HfPdCdAl (space group F-43m) | r²SCAN | mean atomic volume 17.6 Å³/atom
V5Ir (space group Cmmm), pressurized to 8 GPa | GGA-PBEsol | mean atomic volume 12.6 Å³/atom
H3Se2 (space group P1) | r2SCAN+D3(BJ) (remark: doubtful: two programs disagree under rev-vdW-DF2) | mean atomic volume 17.0 Å³/atom
YBiO2Se (space group Cmcm), -1.2% biaxial strain parallel to (100) | HSE | mean atomic volume 17.5 Å³/atom